HSE06 predicts that orthorhombic CuI₂Li₄N [Immm] has a theoretical band-gap energy of 2.5 eV.

HSE06 gives rhombohedral beryllium cadmium zinc sulfide (BeCdZn₂S₄) [R3m] ((0001) in-plane biaxial strain of +3%) a theoretical band-gap energy of 2.9 eV.

HSE06 gives trigonal ZrNiCuAl intermetallic [P3̄m1] a theoretical band-gap energy of 0.0 eV.

TM predicts that CsKCd2SPo2 [Cm] has a theoretical band-gap energy of 1.1 eV.

HISS predicts that orthorhombic cadmium mercury zinc telluride (CdHg₂ZnTe₄) [Amm2] has a theoretical band-gap energy of 1.1 eV.

HSE06 gives monoclinic tungsten arsenide (WAs₂) [C2/m] (+3% [010] uniaxial strain) a theoretical band-gap energy of 0.0 eV.

As measured, PbO2 (β, P42/mnm) at ambient pressure has an optical gap of 1.7 eV. HSE06 gives PbO2 [C2/m] (at 12 GPa) a theoretical band-gap energy of 0.0 eV.

DD-RSH-CAM predicts that triclinic Br₃IPt₂ [P1] ((001) in-plane biaxial strain of -2%) has a theoretical band-gap energy of 2.9 eV.